DFT results

compound, symmetry, theory, density of states within about 0.2 eV of the Fermi energy [states/eV per atom], polarization-averaged intraband plasma energy [eV], directionally averaged resistivity–mean free path product [10⁻¹⁶ Ω m²]
ZrTa2C2, "Immm, No. 71", PBEsol, 0.317, 4.357, 15.55